[r²SCAN] Al4Pt3Sr (space group P4/mmm), spin-paired calculation: elastic shear modulus = 37 GPa, tensile modulus = 100 GPa